DFT-r2SCAN run on Sc2Ir5GaB2 [P4/mbm] finished: shear elastic modulus = 123 GPa, Young's modulus = 316 GPa
DFT-r2SCAN run on cubic Ti₇Te [Fm3̄m, #225] finished: shear elastic modulus = 40 GPa, Young's modulus = 108 GPa
r2SCAN+rVV10 run on monoclinic Hg₂Si₂Sb₃P [C2, #5] finished: shear elastic modulus = 28 GPa, Young's modulus = 72 GPa
DFT-r2SCAN run on hexagonal Hf₂GeN [P6₃/mmc, #194] finished: shear elastic modulus = 89 GPa, Young's modulus = 229 GPa
r2SCAN+rVV10 run on orthorhombic La₂Al₂Ge [Cmcm, #63] finished: shear elastic modulus = 47 GPa, Young's modulus = 114 GPa
r2SCAN+D4 run on monoclinic Zr₅Se₈ [Cm, #8] finished: shear elastic modulus = 24 GPa, Young's modulus = 61 GPa
DFT-r2SCAN run on NbOsSi [Pnma] finished: shear elastic modulus = 115 GPa, Young's modulus = 300 GPa
DFT-PBEsol run on hexagonal BaTaS₃ [P6₃/mmc, #194] finished: shear elastic modulus = 15 GPa, Young's modulus = 42 GPa
DFT-r2SCAN run on orthorhombic PuAl₄ [Imma, #74] finished: shear elastic modulus = 59 GPa, Young's modulus = 142 GPa
r2SCAN+rVV10 run on cubic Hg₃S₂F₂ [I2₁3, #199] finished: shear elastic modulus = 11 GPa, Young's modulus = 30 GPa
DFT-PBEsol run on monoclinic Ta₁₁RuSi₂₄ [C2, #5] finished: shear elastic modulus = 148 GPa, Young's modulus = 356 GPa
DFT-r2SCAN run on monoclinic Y₃Au₄Al₇ [C2/m, #12] finished: shear elastic modulus = 62 GPa, Young's modulus = 155 GPa
DFT-r2SCAN run on tetragonal Ba₃SnN [P4/mmm, #123] finished: shear elastic modulus = 21 GPa, Young's modulus = 54 GPa
r2SCAN+rVV10 run on Ga5As3Te3 [Cm] finished: shear elastic modulus = 33 GPa, Young's modulus = 83 GPa
r2SCAN+rVV10 run on rhombohedral LiSnBr₃ [R3c, #161] finished: shear elastic modulus = 6 GPa, Young's modulus = 15 GPa
DFT-r2SCAN run on orthorhombic Ti₄Ni₂P₃ [Amm2, #38] finished: shear elastic modulus = 108 GPa, Young's modulus = 272 GPa
DFT-r2SCAN run on rhombohedral CaHfO₃ (calcium hafnate) [R3̄, #148] finished: shear elastic modulus = 65 GPa, Young's modulus = 170 GPa
DFT-r2SCAN run on monoclinic Cr₃Rh₇ [C2/m, #12] finished: shear elastic modulus = 138 GPa, Young's modulus = 343 GPa
DFT-PBEsol run on hexagonal Ti₄AlC₃ [P6₃/mmc, #194] finished: shear elastic modulus = 147 GPa, Young's modulus = 347 GPa
DFT-r2SCAN run on Cd3TeO6 [P21/c] finished: shear elastic modulus = 52 GPa, Young's modulus = 139 GPa
r2SCAN+rVV10 run on Hg4CdTe4Se [I-4] finished: shear elastic modulus = 13 GPa, Young's modulus = 36 GPa
r2SCAN+rVV10 run on trigonal Ca₃Ag₂Zn₂P₄ [P3̄m1, #164] finished: shear elastic modulus = 42 GPa, Young's modulus = 106 GPa
r2SCAN+rVV10 run on Sc8Te [I4/mmm] finished: shear elastic modulus = 25 GPa, Young's modulus = 66 GPa
DFT-r2SCAN run on Na6Mo10O33 [P-1] finished: shear elastic modulus = 22 GPa, Young's modulus = 55 GPa
DFT-r2SCAN run on trigonal Li₂MnN₂ [P3̄m1, #164] finished: shear elastic modulus = 113 GPa, Young's modulus = 258 GPa
DFT-r2SCAN run on Ti2W [P-3m1] finished: shear elastic modulus = 53 GPa, Young's modulus = 143 GPa
DFT-r2SCAN run on monoclinic Sc₄ZrO [C2/c, #15] finished: shear elastic modulus = 46 GPa, Young's modulus = 117 GPa
r2SCAN+rVV10 run on Sc3Bi2Te [Cmcm] finished: shear elastic modulus = 41 GPa, Young's modulus = 101 GPa
DFT-r2SCAN run on Na2Rh12Sb7 [P-6] finished: shear elastic modulus = 44 GPa, Young's modulus = 120 GPa
r2SCAN+rVV10 run on tetragonal NaCaBi [P4/nmm, #129] finished: shear elastic modulus = 5 GPa, Young's modulus = 13 GPa
DFT-r2SCAN run on B2 LiPd finished: shear elastic modulus = 32.2 GPa, Young's modulus = 85.4 GPa
r2SCAN+rVV10 run on rhombohedral RbLuSe₂ [R3̄m, #166] finished: shear elastic modulus = 28 GPa, Young's modulus = 69 GPa